With DFT-PBEsol, we obtain for a (001)-oriented tetragonal RaCrS2 surface [No. 129] (9.1 Å film) a magnetic moment of 0.99 μB per atom.

Calculations on a (100) film of Pt4Ni5 (about 8 Å thick ({110} on the underlying cubic axes), with Cu for the outermost Ni) with DFT-r2SCAN yield a magnetic moment of 0.39 μB per atom.